Simulation summary

orthorhombic BaICl (Pnma) was studied in r2SCAN+rVV10, where its min. optical phonon freq. equals 52 cm-1 and its maximum vibrational wavenumber equals 198 cm-1. trigonal WB₂O₆ (P3̄) was studied in r2SCAN+rVV10, where its min. optical phonon freq. equals 150 cm-1, its highest Γ-point phonon frequency including LO–TO splitting equals 1463 cm-1 and its combined spectral width of the hyperbolic regions equals 415 cm-1. orthorhombic SnS₂ (Pnnm) was studied in r2SCAN+rVV10, where its min. optical phonon freq. equals 36 cm-1 and its highest Γ-point phonon frequency including LO–TO splitting equals 365 cm-1. Within r²SCAN, PbSnO3 (R3c) is found to have a min. optical phonon freq. of 56 cm-1 and a width of the range with a negative dielectric constant within the 30–330 cm⁻¹ window of 128 cm-1. Within r2SCAN+rVV10, orthorhombic PbCsI₃ (Cmcm) is found to have a min. optical phonon freq. of 24 cm-1 and a maximum vibrational wavenumber of 121 cm-1. Within r2SCAN+rVV10, trigonal Mg₂RuC₆N₆ (P3̄1m) is found to have a min. optical phonon freq. of 130 cm-1, a highest Γ-point phonon frequency including LO–TO splitting of 2188 cm-1, a combined spectral width of the hyperbolic regions of 126 cm-1 and a lowest IR-active phonon frequency of 144 cm-1. Ruddlesden-Popper Ba2ZrO4 (I4/mmm) was studied in r2SCAN+rVV10, where its min. optical phonon freq. equals 86 cm-1, its highest Γ-point phonon frequency including LO–TO splitting equals 658 cm-1 and its combined spectral width of the hyperbolic regions equals 322 cm-1. Within r2SCAN+rVV10, cubic ordered Ba₀.₇₅Ca₀.₂₅Br₂ (P4̄3m) is found to have a min. optical phonon freq. of 22 cm-1 and a maximum vibrational wavenumber of 187 cm-1. Within r2SCAN+rVV10, tetragonal ZrBaS₃ is found to have a min. optical phonon freq. of 40 cm-1 and a highest Γ-point phonon frequency including LO–TO splitting of 436 cm-1. CaPt5 (P6/mmm) was studied in r²SCAN, where its min. optical phonon freq. equals 52 cm-1, its maximum phonon frequency ω_max at the Gamma point (no NAC) equals 230 cm-1 and its ν(Ca) with the other atoms fixed equals 139 cm-1. Within r2SCAN+rVV10, orthorhombic VAgK₂Se₄ (Fddd) is found to have a min. optical phonon freq. of -7 cm-1 and a highest Γ-point phonon frequency including LO–TO splitting of 373 cm-1. orthorhombic NaOH was studied in r2SCAN+rVV10, where its min. optical phonon freq. equals -325 cm-1 and its highest Γ-point phonon frequency including LO–TO splitting equals 3793 cm-1. Within r2SCAN+rVV10, CaB2O4 (C2) is found to have a min. optical phonon freq. of 144 cm-1, a highest Γ-point phonon frequency including LO–TO splitting of 1611 cm-1 and a combined spectral width of the hyperbolic regions of 688 cm-1. γ-CuI (F-43m) was studied in r2SCAN+rVV10, where its min. optical phonon freq. equals 138 cm-1, its highest Γ-point phonon frequency including LO–TO splitting equals 151 cm-1 and its frequency ω for in-phase motion of copper and its periodic copies equals 116 cm-1. Within r2SCAN+rVV10, tetragonal PdCsPSe₄ (I4/mcm) is found to have a min. optical phonon freq. of -15 cm-1 and a highest Γ-point phonon frequency including LO–TO splitting of 482 cm-1. Within r2SCAN+rVV10, PdSiS (Pca21) is found to have a min. optical phonon freq. of 132 cm-1 and a highest Γ-point phonon frequency including LO–TO splitting of 478 cm-1. Within r2SCAN+rVV10, BiTeCl (Pnma) is found to have a min. optical phonon freq. of 18 cm-1 and a highest Γ-point phonon frequency including LO–TO splitting of 206 cm-1. Within r2SCAN+rVV10, rhombohedral InNaTe₂ (R3̄m) is found to have a min. optical phonon freq. of 61 cm-1 and a highest Γ-point phonon frequency including LO–TO splitting of 187 cm-1. monoclinic ScK₃Cl₆ (P2₁/c) was studied in r2SCAN+rVV10, where its min. optical phonon freq. equals -21 cm-1 and its highest Γ-point phonon frequency including LO–TO splitting equals 366 cm-1. rhombohedral K₂ZnSe₂O₆ (R3̄m) was studied in r2SCAN+rVV10, where its min. optical phonon freq. equals 60 cm-1, its highest Γ-point phonon frequency including LO–TO splitting equals 832 cm-1 and its combined spectral width of the hyperbolic regions equals 258 cm-1. Within r2SCAN+rVV10, orthorhombic ScCa₂LiSe₄ (Cmmm) is found to have a min. optical phonon freq. of 76 cm-1, a highest Γ-point phonon frequency including LO–TO splitting of 296 cm-1 and a frequency ω for in-phase motion of lithium and its periodic copies of 144 cm-1. Within r2SCAN+rVV10, KVTeO6 (Pnma) is found to have a min. optical phonon freq. of 20 cm-1, a highest Γ-point phonon frequency including LO–TO splitting of 1016 cm-1 and a frequency ω for in-phase motion of potassium and its periodic copies of 81 cm-1. orthorhombic PdK₂Te (Cmcm) was studied in r2SCAN+rVV10, where its min. optical phonon freq. equals 51 cm-1 and its highest Γ-point phonon frequency including LO–TO splitting equals 196 cm-1. Within r2SCAN+rVV10, SrS4O13 (C2/c) is found to have a min. optical phonon freq. of 44 cm-1, a highest Γ-point phonon frequency including LO–TO splitting of 1436 cm-1, a combined spectral width of the hyperbolic regions of 464 cm-1 and a lowest IR-active phonon frequency of 108 cm-1. Ta3O7F (Cmmm) was studied in r2SCAN+rVV10, where its min. optical phonon freq. equals -50 cm-1 and its highest Γ-point phonon frequency including LO–TO splitting equals 971 cm-1. Within r2SCAN+rVV10, orthorhombic NaKSe₃ (Cmc2₁) is found to have a min. optical phonon freq. of 46 cm-1, a highest Γ-point phonon frequency including LO–TO splitting of 258 cm-1 and a combined spectral width of the hyperbolic regions of 99 cm-1. Within r2SCAN+rVV10, monoclinic AlN₃Cl₂ (C2/m) is found to have a min. optical phonon freq. of 123 cm-1, a highest Γ-point phonon frequency including LO–TO splitting of 2391 cm-1, a combined spectral width of the hyperbolic regions of 416 cm-1 and a lowest IR-active phonon frequency of 188 cm-1. Li2TeCl6 (Pnnm) was studied in r2SCAN+rVV10, where its min. optical phonon freq. equals 46 cm-1, its lowest IR-active phonon frequency equals 46 cm-1 and its width of the range with a negative dielectric constant within the 30–330 cm⁻¹ window equals 91 cm-1. monoclinic Ga2S3 (Cc) was studied in r2SCAN+rVV10, where its min. optical phonon freq. equals 73 cm-1, its highest Γ-point phonon frequency including LO–TO splitting equals 434 cm-1 and its combined spectral width of the hyperbolic regions equals 131 cm-1. Within r2SCAN+D4, monoclinic Ti₂O₇C₂ (C2/m) is found to have a min. optical phonon freq. of -70 cm-1 and a highest Γ-point phonon frequency including LO–TO splitting of 1780 cm-1. Within r2SCAN+rVV10, rhombohedral AcBO₃ (R3m) is found to have a min. optical phonon freq. of 178 cm-1, a highest Γ-point phonon frequency including LO–TO splitting of 1375 cm-1, a combined spectral width of the hyperbolic regions of 204 cm-1 and a lowest IR-active phonon frequency of 185 cm-1. Within r2SCAN+rVV10, tetragonal PbI₂ (I4₁/amd) is found to have a min. optical phonon freq. of 28 cm-1 and a maximum vibrational wavenumber of 126 cm-1.